Simulation summary

- reaction Ru(cymene)(tmm)(g) + 28 H2O(g) → Ru(s) + 14 CO2(g) + 38 H2(g), cymene: p-cymene, tmm: trimethylenemethane: CCSD(T) with measured sublimation enthalpies reaction enthalpy at 298 K 12.34 eV
- reaction MoCl5(g) + 9 SiH3Cl(g) → MoSi2(s) + 7 SiCl2(g) + 27/2 H2(g): CCSD(T) with measured sublimation enthalpies and rev-vdW-DF2's formation energy of the solid reaction enthalpy at 298 K 3.56 eV
- the reaction Ir(MeCp)(cod)(g) + 9/2 CH3CH(CH3)OH(g) → Ir(s) + 9/2 CH3C(CH3)O(g) + 7 C2H4(g), cod: 1,5-cyclooctadiene: ωB97M-V with measured sublimation enthalpies (remark: this method missed its lab check) reaction enthalpy at 298 K 4.64 eV
- the reaction Mo(CH2CHCHCH2)3(g) + 3 chd(g) → Mo(s) + 3 cyclo[CH2CH2CH2CH2CHCH](g) + 3 CH2CHCCH(g), chd: 1,3-cyclohexadiene: CCSD(T) with measured sublimation enthalpies reaction enthalpy at 298 K 1.84 eV
- reaction IrH(PF3)4(g) + 5/2 [AlCl3]2(g) + 13 H2(g) → IrAl(s) + 4 AlF3(g) + 15 HCl(g) + 4 PH3(g): ωB97M(2) with measured sublimation enthalpies and rev-vdW-DF2's formation energy of the solid (remark: the same calculation in ωB97M-V missed its lab check) reaction enthalpy at 298 K 10.44 eV
- the reaction Ru(chd)(CO)3(g) + 3 [AlH(CH3)2]2(g) → RuAl6(s) + chd(g) + 3 CO(g) + 6 CH3(g) + 6 CH4(g), chd: 1,3-cyclohexadiene: ωB97M(2) with measured sublimation enthalpies and rev-vdW-DF2's formation energy of the solid (remark: the same calculation in ωB97M-V missed its lab check) reaction enthalpy at 298 K 9.11 eV
- reaction RhF6(g) + (CH3)3CNH2(g) → Rh(s) + CH3CCH(g) + HCN(g) + 6 HF(g): ωB97M-V with measured sublimation enthalpies (remark: this method missed its lab check) reaction enthalpy at 298 K -5.72 eV
- the reaction Ni(dmap)2(g) + 2 SiH2I2(g) → NiSi2(s) + 2 CH3N(CH3)CH2C(CH3)O(g) + H2(g) + 4 HI(g), dmap: 1-dimethylamino-2-propoxide: ωB97M(2) with measured sublimation enthalpies and rev-vdW-DF2's formation energy of the solid (remark: the same calculation in ωB97M-V missed its lab check) reaction enthalpy at 298 K 2.83 eV
- reaction Cu(hfac)2(g) + 6 Al(CH3)2Cl(g) → CuAl(s) + 2 Al(hfac)(CH3)2(g) + 3 Al(CH3)Cl2(g) + 5 CH3(g), hfac: hexafluoroacetylacetonate: ωB97M(2) with measured sublimation enthalpies and rev-vdW-DF2's formation energy of the solid (remark: the same calculation in ωB97M-V missed its lab check) reaction enthalpy at 298 K 4.02 eV
- RhH(PF$_3$)$_4$(g) + AlH(CH$_3$)$_2$(g) → RhAl(s) + 4 PF$_3$(g) + 2 CH$_4$(g): ωB97M-V with measured sublimation enthalpies and rev-vdW-DF2's formation energy of the solid (remark: this method missed its lab check) reaction enthalpy at 298 K -2.16 eV
- the reaction TaF5(g) + 13/2 SiH3Cl(g) → TaSi2(s) + 5/4 SiF4(g) + 13/4 SiH2Cl2(g) + 13/2 H2(g): ωB97M-V with measured sublimation enthalpies and rev-vdW-DF2's formation energy of the solid (remark: this method missed its lab check) reaction enthalpy at 298 K -3.70 eV
- reaction 3 MoCl5(g) + 6 SiH3CH3(g) → Mo3Si(s) + 5 SiCl3CH3(g) + 17/2 H2(g) + CH4(g): ωB97M(2) with measured sublimation enthalpies and rev-vdW-DF2's formation energy of the solid (remark: the same calculation in ωB97M-V missed its lab check) reaction enthalpy at 298 K -16.70 eV
- reaction NiCp(NO)(g) + 4 SiHCl3(g) + 4 H2(g) → NiSi(s) + CpH(g) + 3 SiCl2(g) + 6 HCl(g) + NH3(g) + H2O(g): ωB97M(2) with measured sublimation enthalpies and rev-vdW-DF2's formation energy of the solid (remark: the same calculation in ωB97M-V missed its lab check) reaction enthalpy at 298 K 5.58 eV
- reaction Ti(N(CH3)2)4(g) + Al(C2H5)3(g) → TiAl(s) + 2 HN(CH3)2(g) + 2 CH3NCH2(g) + 3 C2H4(g) + 3/2 H2(g): ωB97M(2) with measured sublimation enthalpies and rev-vdW-DF2's formation energy of the solid (remark: the same calculation in ωB97M-V missed its lab check) reaction enthalpy at 298 K 5.32 eV
- reaction TiCpCl3(g) + 12 Al(CH3)2Cl(g) → Al3Ti(s) + 6 Al(CH3)Cl2(g) + 3 AlCl(g) + 5/2 C2H2(g) + 18 CH3(g): ωB97M-V with measured sublimation enthalpies and rev-vdW-DF2's formation energy of the solid (remark: this method missed its lab check) reaction enthalpy at 298 K 40.99 eV
- reaction 2 Ni(iPr-dad)2(g) + 2 SiHCl3(g) → Ni2Si(s) + 2 iPr-dad(g) + SiCl4(g) + 2 CH3CHCH2(g) + 2 CH2CCH2(g) + 4 HCN(g) + 4 H2(g) + 2 HCl(g), iPr-dad: 1,4-diisopropyl-1,4-diazabutadiene: ωB97M(2) with measured sublimation enthalpies and rev-vdW-DF2's formation energy of the solid (remark: the same calculation in ωB97M-V missed its lab check) reaction enthalpy at 298 K 10.54 eV